{"compound": "Sn2ScLa9", "space_group": "#123", "system": "neutral vacant lanthanum site (Va_La) (site 4 of 4), 24-atom cell, from the pure elements", "method": "r2SCAN", "formation energy [eV]": 0.99}
{"compound": "Sc4BBrCl4", "space_group": "#12", "system": "neutral boron self-interstitial (B_i), 30-atom cell, from the pure elements", "method": "OFR2", "remark": "doubtful: it includes the strain energy of another functional's geometry", "formation energy [eV]": 1.16}
{"compound": "Ta3Nb2TiC6", "space_group": "P-1", "system": "neutral C vacancy (next to 2 Nb, 3 Ta and 1 Ti), 24-atom cell, from the pure elements", "method": "r2SCAN", "formation energy [eV]": 0.69}
{"compound": "Mg3CdZn2Se6", "space_group": "Cm", "system": "neutral Cd-on-Zn antisite (site 2 of 2), 36-atom cell, from the pure elements", "method": "PBEsol", "formation energy [eV]": 0.13}
{"compound": "TlSbTeO6", "space_group": "#149", "system": "neutral xenon in an interstitial position (Xe_i), 27-atom cell, from the pure elements", "method": "PBEsol", "formation energy [eV]": 2.56}
{"compound": "AlMg2Ca3", "space_group": "#65", "system": "neutral vacant calcium site (Va_Ca) (next to 3 Al, 6 Ca and 5 Mg), 36-atom cell, from the pure elements", "method": "HSE06", "remark": "doubtful: it includes the strain energy of another functional's geometry", "formation energy [eV]": 1.21}
{"compound": "BiTlNaCs", "space_group": "#160", "system": "neutral sodium self-interstitial (Na_i), 32-atom cell, from the pure elements", "method": "r2SCAN+D4", "remark": "doubtful: it includes the strain energy of another functional's geometry", "formation energy [eV]": 0.45}
{"compound": "CaB2NbO6", "space_group": "#148", "system": "neutral vacant boron site (Va_B), 40-atom cell, from the pure elements", "method": "r2SCAN-L", "remark": "doubtful: it includes the strain energy of another functional's geometry", "formation energy [eV]": -0.79}
{"compound": "ordered InP0.25As0.5Sb0.25", "space_group": "#111", "system": "neutral antimony antisite on the phosphorus site (Sb_P), 32-atom cell, from the pure elements", "method": "PET-OMat-S (machine-learned potential)", "formation energy [eV]": 0.18}
{"compound": "ordered CuGa0.75Al0.25O2", "space_group": "#10", "system": "neutral aluminum antisite on the gallium site (Al_Ga) (site 2 of 3), 32-atom cell, from the pure elements", "method": "optB88-vdW", "remark": "doubtful: it includes the strain energy of another functional's geometry", "formation energy [eV]": -3.52}
{"compound": "Sn3CdPb3Te7", "space_group": "#1", "system": "neutral cadmium antisite on the tellurium site (Cd_Te) (site 4 of 7), 28-atom cell, from the pure elements", "method": "WC", "remark": "doubtful: it includes the strain energy of another functional's geometry", "formation energy [eV]": 2.05}
{"compound": "BaPt4Al6", "space_group": "P-6m2", "system": "neutral Al vacancy (11-fold site), 33-atom cell, from the pure elements", "method": "HSE06", "remark": "doubtful: it includes the strain energy of another functional's geometry", "formation energy [eV]": 2.67}
{"compound": "ordered Sc0.375In0.375Ga0.25N", "space_group": "#8", "system": "neutral indium antisite on the gallium site (In_Ga) (6-fold site), 48-atom cell, from the pure elements", "method": "PBEsol", "formation energy [eV]": 0.50}
{"compound": "MgSb4Te7", "space_group": "#164", "system": "neutral vacant magnesium site (Va_Mg), 48-atom cell, from the pure elements", "method": "r2SCAN", "remark": "doubtful: it includes the strain energy of another functional's geometry", "formation energy [eV]": 2.19}
{"compound": "c-Zr3N4", "space_group": "I-43d", "system": "neutral N vacancy, 28-atom cell, Zr-rich", "method": "rSCAN", "remark": "doubtful: it includes the strain energy of another functional's geometry", "formation energy [eV]": 0.12}
{"compound": "Cr3Ca2O8", "space_group": "#12", "system": "neutral chromium antisite on the calcium site (Cr_Ca), 26-atom cell, from the pure elements", "method": "r2SCAN", "formation energy [eV]": 3.08}
{"compound": "Zr8C3N4", "space_group": "#12", "system": "neutral vacant zirconium site (Va_Zr) (next to 3 C and 3 N), 30-atom cell, from the pure elements", "method": "PBEsol", "formation energy [eV]": 6.89}
{"compound": "AlCo2Ta2Sb", "space_group": "#122", "system": "neutral vacant cobalt site (Va_Co), 24-atom cell, from the pure elements", "method": "mBEEF", "remark": "doubtful: it includes the strain energy of another functional's geometry", "formation energy [eV]": 3.77}
{"compound": "Pd4HfTe5Se5", "space_group": "#156", "system": "neutral vacant selenium site (Va_Se) (site 1 of 5), 45-atom cell, from the pure elements", "method": "LDA", "remark": "doubtful: it includes the strain energy of another functional's geometry", "formation energy [eV]": 1.61}
{"compound": "CuNi2Ru", "space_group": "#187", "system": "neutral vacant ruthenium site (Va_Ru), 36-atom cell, from the pure elements", "method": "r2SCAN+rVV10", "remark": "doubtful", "formation energy [eV]": 1.32}
{"compound": "ZnCd5Se4Te2", "space_group": "#8", "system": "neutral vacant tellurium site (Va_Te) (next to 2 Cd and 2 Zn), 36-atom cell, from the pure elements", "method": "r2SCAN", "formation energy [eV]": 2.74}
{"compound": "michenerite (BiPdTe)", "system": "neutral hydrogen in an interstitial position (H_i), 24-atom cell, from the pure elements", "method": "PET-OMAD-S (machine-learned potential)", "formation energy [eV]": 0.44}
{"compound": "Sc5Ge3", "space_group": "#69", "system": "neutral vacant germanium site (Va_Ge) (9-fold site), 32-atom cell, Ge-rich", "method": "r2SCAN+D3(BJ)-ATM", "formation energy [eV]": 3.11}
{"compound": "Zn6Mg6Ca", "space_group": "#191", "system": "neutral vacant magnesium site (Va_Mg) (12-fold site), 39-atom cell, from the pure elements", "method": "PET-OMAD-S (machine-learned potential)", "formation energy [eV]": 0.55}
{"compound": "V3Te2", "space_group": "I4/mmm", "system": "neutral Te vacancy, 25-atom cell, Te-rich", "method": "HSE06+D3(BJ)", "remark": "doubtful: it includes the strain energy of another functional's geometry", "formation energy [eV]": 2.00}
{"compound": "Ca2Ga7Ge", "space_group": "P-4m2", "system": "neutral Ca vacancy, 30-atom cell, from the pure elements", "method": "HSE06", "remark": "doubtful: it includes the strain energy of another functional's geometry", "formation energy [eV]": 2.03}
{"compound": "Sn5Ge3Si6", "space_group": "#1", "system": "neutral germanium antisite on the silicon site (Ge_Si) (next to 1 Ge and 3 Sn), 28-atom cell, from the pure elements", "method": "PET-MAD-S 1.6 (machine-learned potential)", "formation energy [eV]": -0.17}
{"compound": "Rh2TiSi", "space_group": "#139", "system": "neutral vacant titanium site (Va_Ti), 32-atom cell, from the pure elements", "method": "r2SCAN", "formation energy [eV]": 2.44}
{"compound": "ZrMnZn4", "space_group": "F-43m", "system": "neutral Mn-on-Zn antisite, 24-atom cell, from the pure elements", "method": "HSE06", "remark": "doubtful: it includes the strain energy of another functional's geometry", "formation energy [eV]": -0.09}
{"compound": "Sc8CS4", "space_group": "#166", "system": "neutral carbon self-interstitial (C_i), 26-atom cell, from the pure elements", "method": "BEEF-vdW", "remark": "doubtful: it includes the strain energy of another functional's geometry", "formation energy [eV]": -1.95}
{"compound": "Ni2Fe", "space_group": "#189", "system": "neutral vacant iron site (Va_Fe) (site 2 of 2), 27-atom cell, Fe-rich", "method": "r2SCAN", "formation energy [eV]": 1.00}
{"compound": "Ga3Zn3V", "space_group": "#166", "system": "neutral vacant vanadium site (Va_V), 28-atom cell, from the pure elements", "method": "r2SCAN+SOC", "formation energy [eV]": 2.41}